Cs₂RbInAs₂ [Ibam]
functional: r2SCAN+rVV10
effective mass of holes in the a direction: 0.83 m_e
hole effective mass along [001]: 1.3 m_e
hole effective mass along the b axis: 3.8 m_e

Mn₂Au₆In [C2/m]
functional: DFT-r2SCAN
per-atom electron population of the occupied Mn(3d) states: 5.5
Mn 3d-band center vs. EF (occupied states): -3.34 eV
per-atom electron population of the occupied Au(5d) states: 9.7
Au 5d-band center vs. EF (occupied states): -4.75 eV
per-atom electron population of the occupied In(5s) states: 1.3
In 5s-band center vs. EF (occupied states): -6.32 eV

Rb2RhCl6 [Fm-3m]
functional: r2SCAN+rVV10
electric field gradient Vzz at Rb: 0.00 ×10²¹ V/m²
electric field gradient Vzz at Rh: 0.00 ×10²¹ V/m²
electric field gradient Vzz at Cl: 19.9 ×10²¹ V/m²
chlorine electric field gradient (EFG) asymmetry parameter: 0.00
Cl NQCC (absolute value): 39.4 MHz
maximum chlorine nuclear quadrupole resonance (NQR) frequency: 19.7 MHz

SrPd(SO₄)₂ [R3̄]
functional: DFT-r2SCAN
11 component of the elastic stiffness tensor in Voigt notation: 124 GPa
12 component of the elastic stiffness tensor in Voigt notation: 51.8 GPa
13 component of the elastic stiffness tensor in Voigt notation: 47.4 GPa
33 component of the elastic stiffness tensor in Voigt notation: 79.9 GPa
44 component of the elastic stiffness tensor in Voigt notation: 45.9 GPa
14 component of the elastic stiffness tensor in Voigt notation: 12.3 GPa